Calculations on monoclinic InGa2P3 in Cc with r2SCAN+D3(BJ)-ATM (remark: doubtful: it includes the strain energy of another functional's geometry) yield a formation energy per atom of -0.46 eV/atom.
With PBEsol+DMFT, we obtain for orthorhombic TiZrW2N4 in Amm2 (on the lattice of TiNbW2N4) a maximum dynamically screened moment of a d shell in the paramagnetic state of 0.076 μB, a largest instantaneous d-shell magnetic moment of 1.443 μB and a ratio of the quasiparticle effective mass to the band mass of 1.055.
With HISS, we obtain for YRhIn2 in Cmcm a mean atomic volume of 21.5 Å³/atom.
With r2SCAN meta-GGA, we obtain for zinc-blende AlAs in F-43m (+1.5% uniaxial strain along [110]) a crystallographic density D_x of 3.670 g/cm3, a ⟨d_NN⟩ of 2.459 Å, a distance from arsenic to the closest atom in its first coordination shell of 2.459 Å, a longest As bond length in the first coordination shell of 2.471 Å and an average strain perpendicular to the loading direction of -0.365 %. As measured, unstrained AlAs (zincblende, F-43m) has a density of 3.76 g/cm³.
Calculations on orthorhombic CaLaPdZn2 in Imm2 (+2.4% biaxial strain in the (100) plane) with SevenNet-l3i5 (machine-learned potential) yield a lowest zone-center optical phonon frequency (negative if imaginary) of 48.65 cm⁻¹.
With SevenNet-0 (machine-learned potential), we obtain for tetragonal NaLi2KI4 in I-42m a Hill-averaged shear modulus G_H of 4.22 GPa, an aggregate Young's modulus Y (VRH) of 11.20 GPa, a C11 of 13.70 GPa, a C12 of 8.78 GPa, a C13 of 9.13 GPa and a C33 of 15.26 GPa.
With HSE06+D3(BJ), we obtain for monoclinic ZrTe3 in P2_1/m a DOS within ~0.4 eV of E_F of 0.188 states/eV per atom.
Calculations on TiTaCSe2 in P3m1 with rVV10 yield a lowest zone-center optical phonon frequency (negative if imaginary) of 92.94 cm⁻¹.
With DFT (PBEsol), we obtain for WTiN in C2/m (remark: without LO-TO splitting) a highest Γ-point phonon frequency of 651 cm⁻¹.
Calculations on Ti2PtPdSi2 in Pmn21 with r2SCAN meta-GGA yield a formation energy per atom of -0.98 eV/atom.
Calculations on tetragonal ScAgO in P4/nmm with HSE06 hybrid DFT yield a formation energy per atom of -2.06 eV/atom.
With r2SCAN meta-GGA, we obtain for rhombohedral Mg2Cd4ZnTe7 in R3m (remark: without LO-TO splitting) a highest Γ-point phonon frequency of 278 cm⁻¹.